Ru3Si in P4/mmm by r²SCAN → elastic constant (C11) 545 GPa, elastic constant (C12) 144 GPa, elastic constant (C13) 220 GPa, elastic constant (C33) 480 GPa, elastic constant (C44) 217 GPa, elastic constant (C66) 173 GPa